DD-RSH-CAM predicts that vanadium substituting for Al in GaAl3P4 (P-43m) (an ordered alloy) has a nearest-neighbour V–P distance, charge state 0 of 2.41 Å, a displacement of V from the lattice site in charge state 0 of 0.01 Å, a nearest-neighbour V–P distance, charge state -1 of 2.45 Å and a displacement of V from the lattice site in charge state -1 of 0.12 Å.